Calculated properties

the reaction CHCCH(O)CHCCH* → CHCCHCH(O)CC* + H* on Rh(100) by harmonic transition-state theory on rev-vdW-DF2 (remark: this method missed its lab check on barriers) => log10 of the forward rate constant in s⁻¹ (200 °C) 4.9, log10 of the forward rate constant in s⁻¹ (300 °C) 6.4, log10 of the forward rate constant in s⁻¹ (400 °C) 7.4, log10 of the backward rate constant in s⁻¹ (300 °C, per site at unit coverages) 7.0
H elimination from adsorbed Ru(dmbd)(CO)3, Ru(dmbd)(CO)3* → Ru(CH3C(CH)C(CH2)CH3)(CO)3* + H*, on Ru(10-15) at a CO precoverage of 5.9 nm⁻², 1.69 nm² cell, dmbd: 2,3-dimethylbutadiene by harmonic transition-state theory on RPBE//rev-vdW-DF2 (remark: may be too fast, as any rise to the separated fragments isn't counted) => log10 of the forward rate constant in s⁻¹ (200 °C) 7.2, log10 of the forward rate constant in s⁻¹ (300 °C) 8.4, log10 of the forward rate constant in s⁻¹ (400 °C) 9.2
CH3OH* + Cl* → CH3O* + HCl* over Mo(321) at an Cl precoverage of 7.2 per nm², lateral cell area: 1.11 nm² by harmonic transition-state theory on optB88-vdW//rev-vdW-DF2 (remark: the same calculation in rev-vdW-DF2 missed its lab check on clean surfaces' barriers; the barrier may be too high, as the path starts above the reactants' lowest state) => log10 of the forward rate constant in s⁻¹ (200 °C, per site at unit coverages) 2.0, log10 of the forward rate constant in s⁻¹ (300 °C, per site at unit coverages) 3.7, log10 of the forward rate constant in s⁻¹ (400 °C, per site at unit coverages) 5.0, log10 of the backward rate constant in s⁻¹ (300 °C, per site at unit coverages) 8.0
CH3CH2OH* → CH3CH2O* + H* on Ir(111) precovered with 2.9 CH2CHCH2/nm², lateral cell area: 1.03 nm² by harmonic transition-state theory on optB88-vdW//rev-vdW-DF2 (remark: the same calculation in rev-vdW-DF2 missed its lab check on clean surfaces' barriers) => log10 of the forward rate constant in s⁻¹ (200 °C) 5.7, log10 of the forward rate constant in s⁻¹ (300 °C) 6.7, log10 of the forward rate constant in s⁻¹ (400 °C) 7.5